Simulation summary

Calculations on the (11-20) surface of ordered Hf₀.₅Zr₀.₅ (space group P-6m2, No. 187) (thickness t = 4.8 Å) with PW91 (remark: doubtful: it includes the strain energy of another functional's geometry) yield a surface energy of 1.71 J m⁻².